{"formula": "CaPt4Ga2", "sg": "I4/mcm", "case": "no spin", "xc": "DFT-r2SCAN", "heat of formation [eV atom⁻¹]": -0.73}
{"formula": "MnFeCrO4", "sg": "Imma", "xc": "r²SCAN+U", "heat of formation [eV atom⁻¹]": -2.05}